HSE06 + SOC run on PtP2O6 (Pmna), conduction electrons finished: Seebeck coefficient (1e+18 cm⁻³ doping, 900 K) = -794 uV/K, Seebeck coefficient (1e+19 cm⁻³ doping, 900 K) = -596 uV/K, Seebeck coefficient (1e+20 cm⁻³ doping, 900 K) = -397 uV/K, Seebeck coefficient (1e+21 cm⁻³ doping, 900 K) = -198 uV/K
r2SCAN+U run on Cu2CoO3 (Pmmn) finished: formation energy from the elements = -0.94 eV/atom